Computed values

r2SCAN+rVV10 predicts that a neutral Mo vacancy (site 2 of 2) in Mo2VSe6 in Cm (27-atom cell, from the pure elements) has an energy of formation of 4.86 eV.

DFT-LDA predicts that Hf₃ZrCN₂ in R3m has a density of states N(E) averaged over approximately E_F ± 0.2 eV of 0.561 states/eV per atom.

HSE gives an As-for-Se substitution (AsSe) (next to 1 Mo and 2 Ti) in a sheet of TiMoSe₄ (6.25% As-doped) a density of states N(E) averaged over approximately E_F ± 0.4 eV of 0.207 states/eV per atom.

r²SCAN gives a Zn-for-Ag substitution (ZnAg) in CaYAgCu in F-43m (substituted fraction x = 1/8) a cell length a of 7.121 Å, a ⟨d⟩ from the doped site to its 8 NNs of 3.061 Å and a relative change in volume per atom of -0.261 %.